crystal & symmetry & case & functional & result \\
\hline
NaZnAs & P4/nmm & - & r²SCAN & mean on site force constant (Na) 31 N/m; mean on site force constant (Zn) 72 N/m; mean on site force constant (As) 103 N/m \\
Hg$_{3}$CdS$_{4}$ & I$\bar{4}$2m & conduction-band electrons & HSE06+SOC & Seebeck coefficient at 600 K (doping 1e+18 per cm³) -281 μV/K; Seebeck coefficient at 600 K (doping 1e+19 per cm³) -118 μV/K \\